* CoRhTe6 in R-3: r²SCAN mean Bader charge on cobalt atoms 0.10 e, mean Bader charge on rhodium atoms -0.23 e, mean Bader charge on tellurium atoms 0.02 e